DFT results

Os2TiSn (Fm-3m) | DFT-r2SCAN | formation energy per atom: -0.31 eV/atom
orthorhombic lithium bismuth fluoride (Li$_{3}$BiF$_{6}$) (Pmn2$_{1}$) | DFT-r2SCAN | net magnetic moment μ: 0.00 μB per atom
PdPtTe3 (R-3m) | vdW-DF3-opt2 | formation energy per atom: -0.36 eV/atom
Tl2PuBr6 (P-31m) | r2SCAN+rVV10 (remark: the magnetic order is undecided) | maximum atomic magnetic moment μ$_{max}$: 4.05 μ_B | magnetisation μ$_{0M}$: 0.00 T | ferromagnetic stabilization energy relative to the lowest competing magnetic order: -1 meV per magnetic atom
tetragonal titanium vanadium nitride (Ti$_{2}$VN$_{3}$) (I4/mmm) | DFT-r2SCAN | maximum atomic magnetic moment μ$_{max}$: 1.45 μ_B | magnetisation μ$_{0M}$: 0.00 T | absolute DOS spin polarization at E$_{F}$: 0.0 % | ferromagnetic stabilization energy relative to the lowest competing magnetic order: -106 meV per magnetic atom
tetragonal rubidium thallium selenide (RbTlSe$_{2}$) (I-42d) | r2SCAN+rVV10 | mass density: 5.46 g/cm^3 | energy relative to competing phases: 57 meV per atom | cohesive energy: 2.91 eV/atom
Mn2CuGa (F-43m) | r2SCAN+rVV10 | net magnetic moment μ: 0.07 μB per atom
orthorhombic Mn$_{2}$FeBr$_{3}$Cl$_{3}$ (Pmn2$_{1}$) | r2SCAN+U | maximum atomic magnetic moment μ$_{max}$: 4.48 μ_B | magnetisation μ$_{0M}$: 0.00 T | ferromagnetic stabilization energy relative to the lowest competing magnetic order: -27 meV per magnetic atom
zinc-blende GaAs (F-43m) | DFT-r2SCAN | r2SCAN electronic dielectric constant: 11.63 [observed: electronic permittivity 10.88 (300 K, derived from static permittivity and phonon energies by Lyddane-Sachs-Teller relation)]
Ti3Mn (Pm-3n) | DFT-PBEsol | net magnetic moment μ: 0.00 μB per atom
monoclinic tantalum tungsten telluride (TaWTe$_{4}$) (C2/m) | r2SCAN+rVV10 | formation energy per atom: -0.26 eV/atom
hexagonal nickel oxide (NiO) (P6$_{3}$/mmc) | r2SCAN+U | maximum atomic magnetic moment μ$_{max}$: 1.65 μ_B | magnetisation μ$_{0M}$: 0.00 T | ferromagnetic stabilization energy relative to the lowest competing magnetic order: -86 meV per magnetic atom [observed: NiO (rock salt, Fm-3m): ordered moment 2 μB (for Ni)]